Q: What does r2SCAN on HSE06 geometries give for a defect pair of substitutional Al on the Si site and substitutional F on the O site in low quartz (silicon(IV) oxide) (charge +1, spin 1/2, about C1 symmetry, nucleus: F with 1 Si at 1.68 Å and 1 Al at 1.81 Å, part of the defect, 2.77 Å from the atom with the most spin) (remark: HSE06, which gave the structure, may spread the hole too far; in a test radical the isotropic part was over 25% off the all-electron value)?
A: The isotropic ¹⁹F hyperfine coupling a is -10.9 MHz and the axial ¹⁹F hyperfine coupling b (A∥ = a + 2b) is 1.05 MHz.